* SnSi7Ge8 (Cm, no. 8), (100) in-plane biaxial strain of +2.4%, no out-of-plane cell relaxation: PBE mean in-plane stress, positive in tension 3.797 GPa
* ScInN2 (R-3m, no. 166), (10-10) in-plane biaxial strain of +3%, no out-of-plane cell relaxation: PBEsol mean in-plane stress, positive in tension 12.20 GPa
* SrCaCu2O4 (P4/mmm, no. 123), (001) in-plane biaxial strain of +1%, no out-of-plane cell relaxation: PBEsol (remark: doubtful) mean in-plane stress, positive in tension 4.412 GPa
* NbPt3S6Se2 (P2/m, no. 10), (100) in-plane biaxial strain of -3%, no out-of-plane cell relaxation: optB88-vdW mean in-plane stress, positive in tension -5.604 GPa
* Y3NiAlS7 (P6_3, no. 173), +1% (0001) biaxial strain: PBE mean in-plane stress, positive in tension 0.982 GPa
* wurtzite-derived magnesium germanium nitride, -1.5% (001) biaxial strain: PBEsol mean in-plane stress, positive in tension -5.337 GPa
* In3SbBi2 (Pmm2), +2% biaxial strain in the (001) plane: PBE+D3 mean in-plane stress, positive in tension 1.156 GPa
* CdO (F-43m), +1.5% biaxial strain in the (001) plane, other dimensions held: LAK mean in-plane stress, positive in tension 3.176 GPa